Simulation summary

| formula | symmetry | theory | spin Hall conductivity (r2SCAN) [ħ/e S/cm] | σSH (r2SCAN, spin ∥ spin current) [ħ/e S/cm] |
|---|---|---|---|---|
| V9InSn2 | P-3c1, no. 165 | r²SCAN, intrinsic part, bands filled at 300 K | -171 | 46 |